{"compound": "CaLaSn", "space_group": "P4/nmm, #129", "method": "DFT-r2SCAN", "number of electrons in occupied 5d states per La atom": 2.1, "barycentre of the filled part of the La 5d band referenced to the Fermi energy [eV]": -1.18, "number of electrons in occupied 4f states per La atom": 0.1, "barycentre of the filled part of the La 4f band referenced to the Fermi energy [eV]": -0.95, "number of electrons in occupied 5s states per Sn atom": 1.5, "barycentre of the filled part of the Sn 5s band referenced to the Fermi energy [eV]": -6.81}